Computed values

According to r2SCAN+rVV10, triclinic AlN3H9Cl3 [P-1] has an effective mass of electrons of 0.42 m₀.
According to r2SCAN, monoclinic Tl2Li2SeS3 [C2] has an effective mass of electrons of 0.30 m₀.
According to r2SCAN, Sr2ClF3 [P-3m1] has an effective mass of electrons of 0.51 m₀.
According to r2SCAN, cubic GaNiNb [F-43m] has an effective mass of electrons of 0.50 m₀.